Calculations on an O atom (bonded to 2 In and 2 Zn; 3.03 Å from the defect) at interstitial H (charge -1; as H on metal; nearest metals In at 1.8 Å, In at 2.5 Å, In at 2.9 Å, In at 3.2 Å and Zn at 3.3 Å) in non-crystalline In–Ga–Zn oxide with [In]:[Ga]:[Zn] = 2:1:3 with r2SCAN (remark: not checked against measurements; a learned potential made the glass; usually not the lowest form at this charge; without the cell's charged background, about 0.2 eV higher per unit of positive charge; with the core hole its sign may differ) yield an O 1s BE shift (initial state only) vs. mean O BE of the defect-free film of -0.02 eV and a ΔE$_{B}$(O 1s, initial state) with respect to the same site in the defect-free cell of 0.02 eV.
With PBE0-D3(BJ)//ωB97X-D3(BJ), we obtain for the gas-phase dissociative ionization e⁻ + LaCp3 → LaCp2 + Cp⁺ + 2 e⁻ (remark: not checked against measurements) a reaction threshold energy from thermochemistry at 0 K of 12.33 eV.
With PBEsol + Boltzmann transport with a constant mean free path, we obtain for hexagonal CaCdPb (space group P$\bar{6}$2m) (r2SCAN lattice parameters and atomic positions) (remark: not checked against measurements) an orbital magnetoresistance with the field perpendicular to the current (three-axis average, field × mean free path = 100 T nm) of 1.6 %, an orbital magnetoresistance with the field perpendicular to the current (three-axis average, field × mean free path = 1000 T nm) of 64 %, an orbital LMR at B × MFP = 100 T nm (mean of three axes) of 0.48 % and an orbital LMR at B × MFP = 1000 T nm (mean of three axes) of 10 %.
Calculations on the gas-phase reaction AuMe3(thf) → AuMe3 + THF (thf: tetrahydrofuran) with PBE0-D3(BJ) yield an Au-L bond length in the reactant (L = leaving ligand, bound through O) of 2.222 angstrom, a total Wiberg-Mayer bond order to the leaving ligand of 0.15, a relaxed bond force constant k$_{relaxed}$ for the bond that dissociates of 90 N/m, a total Bader charge of the departing ligand in the reactant complex of 0.11 e and an electronic dissociation energy with fragments kept at their geometries in the reactant of 89 kJ/mol.
Calculations on a freestanding HfO$_{2}$ membrane with (111) faces and 4 cation layers, derived from the polar oIII polymorph (Pca2_1) (P along [001], double-sided H$_{2}$O adsorption (4 per face) with 1 H⁺ removed at P+ and re-adsorbed at P−, all per 45 Å² cell) with r2SCAN+rVV10 (remark: not checked against measurements) yield a d_1,2 (cation layers numbered from the P+ surface) of 2.944 angstrom, a d_2,3 (cation layers numbered from the P+ surface) of 2.939 angstrom and a d_3,4 (cation layers numbered from the P+ surface) of 2.931 angstrom.
Calculations on substitutional F ($\mathrm{F_{C}}$) in cubic diamond (carbon) (charge 0, spin 3/2, about C3v symmetry, nucleus: C with 4 C at 1.54 to 1.55 Å, 2.53 Å from the atom with the most spin, mean of 3 alike) with DD-PBE0 on HSE06 geometries (remark: a state with opposed spins is lower; not HSE06's ground state) yield an isotropic HFCC for ¹³C of 4.74 MHz, a dipolar ¹³C hyperfine coupling constant T (A∥ = a$_{iso}$ + 2T) of -0.40 MHz and a N↑ − N↓ in the atom's Voronoi cell of 0.018 electrons.
With ωB97X-D3(BJ), we obtain for the gas-phase conversion of MoCl$_{4}$ to MoCl$_{3}$I via protonolysis by HI with release of HCl a ΔS$_{act}$ at 298 K and 1 bar (triplet PES, separated reactants as reference) of -134.8 J/(mol K) and a zero-point energy contribution to the activation enthalpy relative to the separated reactants on the triplet pathway of 6.7 kJ/mol.
Calculations on antimony adatom on free-standing single-layer 1T-SnS$_{2}$ with rev-vdW-DF2 (remark: a carrier spreads over the cell; such values missed their lab check) yield a (-/0) CTL above the VBM of 1.75 eV, a (-/0) CTL below the CBM of -0.27 eV and an absolute (0/-1) transition level (vacuum level = 0) of -5.19 eV.
With scalar-relativistic CCSD(T), we obtain for a neutral P atom interacting with a neutral Ni atom in vacuum (lowest-energy spin-unrestricted solution found) (remark: unlike r2SCAN's) a net unpaired electron count at an internuclear distance of 0.35 Å of 3 and a net unpaired electron count at an internuclear distance of 0.8 Å of 1.
With ωB97M-V/SMD//B3LYP-D4, we obtain for the aqueous oxidation of the Si-P bond of SiH2(OH)-PH2 (a cluster model of phosphorus-doped silicon) by peracetic acid (1 M etchant, +3 explicit H2O, multi-step oxidation) (remark: this method missed its lab check; no saddle was found, so a constrained structure stands in for it) a Gibbs energy of the third activated complex (breaking of the Si-O bond and transfer of H) minus that of the separated reactants at 25 °C of -260.1 kJ/mol.
Calculations on the recoil ejection of H from the surface of initially clean Mo(110) surface with H at a coverage of 4.8 × 10¹⁴ cm⁻² (outermost H atom with 3 H-Mo bonds to the surface, recoil along the outward surface normal, 0.84 nm² cell, 0 K) with RPBE on r2SCAN geometries (remark: the same calculation in r2SCAN missed its lab check on differences between elements' cohesive energies) yield a ΔE for removal of neutral H to infinity (all atoms frozen) of 2.88 eV.
Calculations on orthorhombic Rh$_{2}$Si (space group Pnma) (exactly stoichiometric) with r2SCAN + transition-state theory with r2SCAN vibrations (remark: this method missed its lab check on diffusion in compounds; a lower path may exist) yield an E$_{a}$ of the formula-unit net-transport diffusivity (not tracer) at 300 °C, ∥ a of 4.08 eV, a common logarithm of the a-axis net-transport diffusivity (not the tracer value) of whole formula units in cm²/s at 100 °C of -54.4, a common logarithm of the a-axis net-transport diffusivity (not the tracer value) of whole formula units in cm²/s at 300 °C of -35.2, a common logarithm of the a-axis net-transport diffusivity (not the tracer value) of whole formula units in cm²/s at 400 °C of -29.9, a D$_{0}$ for net transport of whole formula units (not tracer), ∥ a of 4 cm²/s and a ΔV* for diffusion of whole formula units ∥ a (net transport, not tracer) of 1.28 atomic volumes.
Calculations on trisilylamine adsorbed on bare InP(110) (coverage 0.68 × 10¹⁴ cm⁻², molecular state) with r2SCAN+rVV10 yield a net Bader charge of the adsorbate of 0.02 e and a ΔE$_{vac}$ on adsorption of -0.41 eV.
With ωB97M-V//r2SCAN+rVV10, we obtain for SiCl$_{4}$ on SH/H-terminated Ge(100)-(2×1), one of each per dimer, with the SH groups all on one side of the dimer row (coverage 0.78 × 10¹⁴ cm⁻², molecular state) (remark: not checked against measurements) an adsorption energy (negative if bound) of -0.37 eV.
With LDA, we obtain for hexagonal wurtzite Ga$_{0.75}$Sc$_{0.25}$N with compensating cation and N vacancies at sublattice site fractions of 2.08% and 2.08% respectively (unstressed, disorder represented by a single Ga$_{35}$Sc$_{12}$N$_{47}$ quasirandom cell) (remark: not checked against measurements) a √(C$_{33}$^D/ρ) of 7.12 km s⁻¹.
Calculations on the reaction Si-H* + SiMe3(NMe2) → Si-SiMe3* + HNMe2 (SiMe3(NMe2) = (dimethylamino)trimethylsilane) on H-terminated Si(110) (one H per top-layer Si atom) (cell footprint 1.25 nm², gas pressure set to 10 Pa) with transition-state theory on ωB97M-V//r2SCAN+rVV10 (remark: r2SCAN+rVV10 missed its lab check on sticking probabilities; a higher saddle may lie on the way; the saddle covers only part of the step) yield a log₁₀ of the net reaction rate per surface site (s⁻¹) at 150 °C, side reactions ignored of -20.1, a log₁₀ of the net reaction rate per surface site (s⁻¹) at 250 °C, side reactions ignored of -16.8, a log₁₀ of the net reaction rate per surface site (s⁻¹) at 350 °C, side reactions ignored of -14.5 and a log₁₀ of the net reaction rate per surface site (s⁻¹) at 450 °C, side reactions ignored of -12.8.
Calculations on the etch reaction 1/2 Al2O3(s) + 3 HCl(g) + NH3(g) → AlCl3(NH3)(g) + 1.5 H2O(g) of bulk Al2O3 (space group R-3c) with ωB97M-V//r2SCAN+rVV10 (remark: only r2SCAN+rVV10 has a lab check's verdict) yield an overall reaction energy per atom removed of -0.08 eV.
Calculations on an ordered monolayer of the phosphonic acid C10H6F17O3P (R-PO(OH)2 → RPO3* + H2, R = 1H,1H,2H,2H-perfluorodecyl) on unfunctionalized TiN(100) (packing density 3.74 molecules/nm², 2 per supercell) with BEEF-vdW on rev-vdW-DF2 geometries (remark: this kind of calculation missed its lab check; such changes were mostly too negative) yield a work-function modification Δϕ due to the coating of 2.93 eV.
With r2SCAN, we obtain for an O atom (bonded to 1 Ga and 1 Zn; to 1 In, 1 Ga and 1 Zn without the defect; 1.47 Å from the defect) at interstitial H (charge -1; as a hydroxyl; nearest metals Ga at 2.2 Å, In at 2.6 Å, In at 2.6 Å, Zn at 2.9 Å and In at 3.4 Å) in a-InGaZnO$_{4}$ obtained at a quenching rate of 270 K ps⁻¹ (remark: such values missed their lab check; a learned potential made the glass; it may ionize in a larger cell; metals trap two of the electrons, and in HSE06 such forms are almost never as stable as charge +1) an electric quadrupole coupling constant C_Q of the O-17 nucleus of 4.02 MHz and an asymmetry η$_{Q}$ of the quadrupole coupling tensor of 0.66.
With HSE06, we obtain for F adsorbed on a freestanding phosphorene monolayer (remark: such sites, shapes and spins missed their lab check) a height of fluorine above the surface atomic plane of the 2D layer (charge state 0) of 1.79 angstrom, a Bader charge on F (q = 0) of -0.82 e, a net spin magnetic moment (q = -1) of 0.0 μ_B, a d$_{NN}$(F–P), q = -1 of 1.69 angstrom, a height of fluorine above the surface atomic plane of the 2D layer (charge state -1) of 2.00 angstrom and a Bader charge on F (q = -1) of -0.83 e.
Calculations on Cl_i in a-In-Ga-Zn-O (In:Ga:Zn = 4:2:3) (at a site where it rests at charge -1 as a chloride ion, with Cl bonded to Zn at 2.62 Å, In at 2.67 Å, Zn at 2.76 Å, In at 2.81 Å, In at 2.97 Å, Fermi level at the conduction band minimum, against ½Cl2) with r2SCAN (remark: a learned potential made the glass; not checked against measurements; one site in one model) yield an energy required to form the defect in charge state -1 of -1.36 eV.
Calculations on the reactant complex of the gas-phase protolysis Cu(acac)2 + HCOOH → Cu(HCOO)(acac) + Hacac (doublet; Hacac: acetylacetone (enol), acac: acetylacetonate) with ωB97X-D3(BJ) yield a r_H–O (bond formed during the reaction) of 1.72 angstrom and a Mayer bond index of the H-O bond that the reaction creates of 0.09.
With harmonic transition-state theory on optB88-vdW//rev-vdW-DF2, we obtain for the reaction between adsorbed H$_{2}$O and one oxygen adatom forming 2 surface-bound OH species on the (10$\bar{1}$5) face of ruthenium (remark: the same calculation in rev-vdW-DF2 missed its lab check on barriers; the barrier may be too low, as DFT didn't follow the whole path) a log10 of the forward rate coefficient in s⁻¹ per surface site at 200 °C, for unit coverages of the reactants of 7.9, a log10 of the forward rate coefficient in s⁻¹ per surface site at 300 °C, for unit coverages of the reactants of 8.5, a log10 of the forward rate coefficient in s⁻¹ per surface site at 400 °C, for unit coverages of the reactants of 8.9 and a 300 °C reverse rate constant per site at unit coverages, log10(k/s⁻¹) of 5.0.
With ωB97M-V/SMD//B3LYP-D4 with no outer waters, we obtain for [Mn(OH)(H$_{2}$O)$_{5}$]⁺(aq) (octahedral, spin multiplicity 6) a highest occupied molecular orbital (HOMO) energy of -8.683 eV, a lowest unoccupied MO energy (orbital may be spatially diffuse) of 0.419 eV, a Gibbs energy of solvation in a continuum solvent of -358.9 kJ/mol and a μ about the COM of 7.90 D.
Calculations on WF6 adsorbed on a full inhibitor layer of (dimethylamino)trimethylsilane (bound by SiMe3(NMe2) + H* → SiC3H9* + C2H7N; 2.8 per nm²) on amorphous SiO$_{2}$ film surface with an areal OH density of 4.1/nm² (cell footprint 1.45 nm², gas pressure set to 10 Pa) with transition-state theory on ωB97M-V//r2SCAN+rVV10 (remark: not checked against measurements; one patch of a glass that a learned potential made; the slab has a lower form; with estimated vibrations) yield a log10 θ$_{eq}$ of the intact molecule at 400 °C, neglecting reactions of -10.0.
With HISS, we obtain for H_i in the interfacial region of Al$_{2}$O$_{3}$ on Si(001) (0.2 Å into the Si from interface 2, the lower (001) face of Si against Al2O3, bonded to 1 O at charge +1, bonded to 1 Si at charge -1, Fermi level at the VBM of Si, against H2 molecules) (remark: one site in one model; not checked against measurements) a formation energy of the +1 charge state of 0.14 eV, a formation energy of the 0 charge state of 1.19 eV and a formation energy of the -1 charge state of 1.83 eV.
Calculations on the dissociative attachment of a free electron to ScCl$_{3}$(OH$_{2}$) (gas phase, products ScCl$_{2}$(OH$_{2}$)⁻ and Cl) with ωB97M-V//ωB97X-D3(BJ) (remark: not checked against measurements; spin-contaminated) yield a reaction threshold energy from thermochemistry at 0 K of 4.32 eV.
With ωB97M-V//r2SCAN+rVV10, we obtain for the reaction Hf(OCH3)2* + CH3OH(g) → Hf(OCH3)3* + H* (on O) at a top Hf atom (originally bonded to 6 O) on clean m-HfO$_{2}$($\bar{1}$11) (A = 1.31 nm² per surface cell) (remark: not checked against measurements; a state may be metastable) a ligand-uptake reaction energy of -1.13 eV.
Calculations on the gas-phase dissociation Ru(C6H6)(C4H6)⁺ → Ru(C6H6)⁺ + 1,3-C4H6 (ligand: butadiene) with ωB97M-V//ωB97X-D3(BJ) (remark: not checked against measurements) yield a reaction energy for dissociation at 0 K of 3.24 eV.
With r2SCAN+rVV10, we obtain for pseudomorphic osmium on nickel (110) an in-plane misfit strain with respect to fcc (110) of the same atomic volume (positive in tension) of -9.2 %.
Calculations on a Ga atom (bonded to 5 O at 1.88 to 2.12 Å) in amorphous Ga-Zn oxide (Ga:Zn = 5:1) (defect-free, quenched sample 2) with r2SCAN (remark: such values missed their lab check; a learned potential made the glass) yield a ⁷¹Ga quadrupolar coupling constant C_Q of 11.0 MHz and an asymmetry η$_{Q}$ of the quadrupole coupling tensor of 0.84.
With DD-PBE0 on HSE06 geometries, we obtain for Cr on Si's site in beta-Si3N4 (space group P63/m) (charge -1, spin 3/2, about Cs symmetry, nucleus: Si with 4 N at 1.66 to 1.74 Å, 2.97 Å from the atom with the most spin, mean of 2 alike) a N↑ − N↓ in the atom's Voronoi cell of 0.020 electrons.